DFT results

[harmonic transition-state theory on r2SCAN+rVV10//rev-vdW-DF2] the reaction cyclo[CH2CH2CH2CH2CH2CH2]* → cyclo[CH2CH2CH2CH2CH2CH]* + H* on N/Ti-terminated TiN(100) (remark: the same calculation in rev-vdW-DF2 missed its lab check on barriers): log10 of the rate constant of the forward reaction in s⁻¹ at 200 °C = -2.7, log10 of the rate constant of the forward reaction in s⁻¹ at 300 °C = -0.3, log10 of the rate constant of the forward reaction in s⁻¹ at 400 °C = 1.5, log10 of the backward rate constant in site⁻¹ s⁻¹ at 300 °C and unit coverages = 6.4, base-10 logarithm of the reactive sticking coefficient at 300 °C = -10.8